## Mo1 O4 Pt1 (space group I41md), at the lattice parameters of MnPtO4
MACE-MPA-0 (machine-learned potential) results
remark: without LO-TO splitting
maximum zone-center phonon frequency (no LO-TO splitting): 681 cm⁻¹

## Cs2Na2OAt2 (space group I4/mmm)
HSE06 results
E_f: -1.4 eV per atom

## SrZn2F6 (space group C2/m), -1.2% biaxial strain in the (001) plane
PBEsol results
ε_s: 8

## S1 Se1 Sn1 Sr1 (space group P4/mmm)
PBEsol results
remark: without LO-TO splitting
maximum zone-center phonon frequency (no LO-TO splitting): 219 cm⁻¹

## Al4 Cu1 W1 (space group I4/mmm)
PBEsol results
basal-plane resistivity scaling figure of merit (ρ_0λ): 28.54 10⁻¹⁶ Ω m²
c-axis resistivity–mean free path product: 18.24 10⁻¹⁶ Ω m²
VRH Poisson's ratio: 0.239
aggregate compressional wave velocity V_P: 6.164 km/s
S-wave velocity of the polycrystalline material: 3.611 km/s
elastic Debye temperature θ_D: 459.4 K

## ZnSiN2 (zinc silicon nitride) (space group R3m), P = 10 GPa
r²SCAN+D3(BJ) results
V/N: 10 Å³ per atom

## CdZn4S3Te2 (space group R3m), +0.75% biaxial strain in the (11-20) plane
HSE06 results
wavenumber of the lowest-lying optical phonon at the Brillouin zone centre (negative if imaginary): 30.03 cm⁻¹

## TiSe (titanium monoselenide) (space group P63/mmc), ε_[0001] = -1%, uniaxial
LDA (VWN) results
density of states within about 0.2 eV of the Fermi energy: 0.605 states/eV per atom
mean carrier speed at the Fermi energy: 2.442 10⁵ m/s

## In2 O1 Ti6 (space group P-3m1)
HISS results
calculated band gap: 0.0 eV

## Ag1 Sn1 Zr2 (space group I4/mmm)
HSE06 results
wavenumber of the lowest-lying optical phonon at the Brillouin zone centre (negative if imaginary): 105.9 cm⁻¹

## Au1 P1 Zr2 (space group Amm2)
PET-OMat-S (machine-learned potential) results
remark: without LO-TO splitting
maximum zone-center phonon frequency (no LO-TO splitting): 289 cm⁻¹

## Cd1 Ga6 Zn1 (space group P4/mmm)
HSE06 results
remark: without LO-TO splitting
maximum zone-center phonon frequency (no LO-TO splitting): 152 cm⁻¹

## Al3 Pd2 Sc3 Si1 (space group P-62m)
TM results
calculated band gap: 0.0 eV

## In1 Mg2 Na1 S3 Se1 (space group Cm)
PET-OMAD-S (machine-learned potential) results
V/N: 25 Å³ per atom

## Ca1 Ge1 Pd1 (space group P63/mmc)
r²SCAN+SOC results
density of states within about 0.2 eV of the Fermi energy: 0.492 states/eV per atom

## L12 Pt3Pd
r2SCAN results
V/N: 15 Å³ per atom

## K3TaSeTe3 (space group R3m), +2.4% uniaxial strain along [1-100], other dimensions held
HSE06 results
wavenumber of the lowest-lying optical phonon at the Brillouin zone centre (negative if imaginary): 38.71 cm⁻¹

## I4 K2 Rb1 Tl1 (space group P2/m)
r2SCAN results
mean bond length between the I site and its 6 nearest neighbours: 3.581 Å

## MgTlBiCl6 (space group P312), -2.4% biaxial strain in the (11-20) plane
r²SCAN+rVV10+SOC results
V/N: 29 Å³ per atom

## Ba1 Ca1 Te2 (space group R-3m)
r²SCANh results
calculated E_g^dir: 3.081 eV

## Au1 Ge3 Sr1 (space group I4mm)
r²SCAN+rVV10 results
V/N: 21 Å³ per atom

## Pd1 V2 (space group P4/nmm)
PET-OMat-S (machine-learned potential) results
Voigt–Reuss–Hill shear modulus: 44.55 GPa
Hill-averaged Young's modulus: 123.1 GPa
C11: 225.1 GPa
C12: 151.6 GPa
C13: 148.7 GPa
C33: 211.9 GPa

## As1 Bi2 P1 Sc4 (space group P2/m), P = 1 GPa
PBEsol results
V/N: 22 Å³ per atom

## Ni3C (space group R-3c), +1% uniaxial strain along [11-20]
PBEsol results
V/N: 10 Å³ per atom